{"formula": "Ru(0001) surface with a 1/4 ML p(2×2) oxygen adlayer in hcp hollow sites", "case": "surface Ru atom (bonded to 9 Ru, and to I of the adsorbate; 1.2 Å below the adsorbate-free surface's top heavy atom; one of 3 alike) beside intact adsorbed SiI4, coverage 0.99 per nm²", "xc": "r2SCAN+rVV10", "remark": "at best metastable, as a reacted form is lower", "smallest bonded Ru–Ru distance [Å]": 2.59, "maximum Ru–Ru bond length [Å]": 2.73, "length of the Ru-I bond to the adsorbed species [Å]": 2.76}